Simulation summary

monoclinic ordered In₀.₁₂₅Al₀.₈₇₅N (Cm, no. 8), Y substitutional on In (Y_In), an ordered alloy by r2SCAN with HSE06 band edges + a polaron self-interaction correction (remark: less sure for a partly filled d or f shell; the host's gap may be too narrow) → transition level above valence band (+1/0) 0.59 eV, transition level below conduction band (+1/0) 3.94 eV
zinc-blende AlP, C at an interstitial site (Cᵢ) by HSE06 (remark: a lower state may be missing; this method missed its lab check) → transition level above valence band (+1/0) 0.86 eV, transition level below conduction band (+1/0) 1.43 eV, transition level above valence band (0/-1) 1.76 eV, transition level below conduction band (0/-1) 0.52 eV
quartz (SiO₂) (P3₂21, no. 154), Hf–H defect pair (Hf_Si–Hᵢ), net spin 1 μB at charge 0 and 0 μB at charge -1, in a metastable form at charge -1 by DD-r2SCAN (remark: one charge is never the lowest (negative U)) → transition level above valence band (0/-1) 6.16 eV, transition level below conduction band (0/-1) 4.43 eV
polar orthorhombic HfO₂ (Pca2₁, no. 29), C–H defect pair (C_O–Hᵢ), in its lowest form at each charge by DD-r2SCAN (remark: its two charges lie on unlike sites or axes; not checked against measurements) → transition level above valence band (+1/-1) 3.33 eV, pressure coefficient of the transition level's height above the valence band (+1/-1) 4 meV/GPa, pressure coefficient of the transition level's depth below the conduction band (+1/-1) 8 meV/GPa
beta-Ga₂O₃, C at an interstitial site (Cᵢ) by r2SCAN with HSE06 band edges (remark: a lower state may be missing; an unsure finite-size correction; the host's gap may be too narrow) → transition level above valence band (+4/+2) 2.12 eV, transition level below conduction band (+4/+2) 2.08 eV
h-BN, Mo substitutional on B (Mo_B) by r2SCAN+rVV10 with HSE06 band edges (remark: less sure for a partly filled d or f shell; a charge may not be stable; the host's gap may be too narrow) → transition level above valence band (-1/-2) 5.29 eV, transition level below conduction band (-1/-2) 0.23 eV
zinc-blende InAs (F-43m), Pt on In's site by HSE06 (remark: spin-orbit coupling matters here, and is left out; less sure for a partly filled d or f shell; this method missed its lab check) → transition level above valence band (+1/0) 0.25 eV, transition level below conduction band (+1/0) 0.17 eV
alpha-Al₂O₃, Cr substitutional on Al (Cr_Al), net spin 3 μB at charge 0 and 4 μB at charge -1 by r²SCAN (remark: this method missed its lab check) → transition level above valence band (0/-1) 5.50 eV, transition level below conduction band (0/-1) 1.65 eV
diamond cubic Si (Fd-3m), interstitial Zn, net spin 0 μB at charge +2 and 1 μB at charge +1 by r²SCAN (remark: this method missed its lab check) → transition level above valence band (+2/+1) 0.01 eV, transition level below conduction band (+2/+1) 0.76 eV
interstitial O in non-crystalline Ga-Zn oxide of metal ratio Ga:Zn = 5:1, at a site where it rests at charge 0 as a peroxide ion, with O bonded to Ga at 1.94 Å, Ga at 2.03 Å, and O bonded to Ga at 1.91 Å, Ga at 2.08 Å by HSE06 (remark: a learned potential made the glass; not checked against measurements, and a related check on crystals missed; one site in one model) → transition level above valence band (0/-2) 1.51 eV
baddeleyite (ZrO₂), Au at an interstitial site (Auᵢ) by HSE06 (remark: a lower state may be missing; spin-orbit coupling matters here, and is left out; the carriers may be the host's own; less sure for a partly filled d or f shell; the host's gap may be too narrow; this method missed its lab check) → transition level above valence band (+3/+1) 2.26 eV, transition level below conduction band (+3/+1) 3.01 eV, transition level above valence band (+1/-1) 3.79 eV, transition level below conduction band (+1/-1) 1.48 eV
wurtzite AlN, Si–vacancy defect pair (Si_Al–v_N), in its lowest form at each charge by r²SCAN (remark: its two charges lie on unlike sites or axes; not checked against measurements) → transition level above valence band (+1/0) 3.26 eV, pressure coefficient of the transition level's height above the valence band (+1/0) 1 meV/GPa, pressure coefficient of the transition level's depth below the conduction band (+1/0) 41 meV/GPa